When the arsenic-vacancy–hydrogen complex near the interface of Al2O3-capped cation-terminated In0.5Ga0.5As(001) (2.0 Å into the In0.5Ga0.5As from interface 1, the upper cation-terminated (001) face of In0.5Ga0.5As against Al2O3) is calculated with TASK (remark: one site in one model; a metastable level in HSE06; the passivant doesn't stay bonded at the defect; includes a wider rearrangement of the stack; the same calculation in HSE06 missed its lab check), the ε(-1/-2) − E_VBM, In0.5Ga0.5As is 0.60 eV.

We ran HSE06 on In substituting for P near the pseudomorphic In0.5Ga0.5As/InP(001) interface (8.1 Å into the InP from interface 1, at a site bonded to 4 In) (remark: one site in one model; one charge is only metastable; this method missed its lab check) and found that its ε(-1/-2) − E_VBM, In0.5Ga0.5As is 0.88 eV, its depth of the (-1/-2) level below the In0.5Ga0.5As conduction band minimum is -0.36 eV, its ε(-1/-2) − E_VBM, InP is 1.34 eV and its depth of the (-1/-2) level below the InP conduction band minimum is -0.02 eV.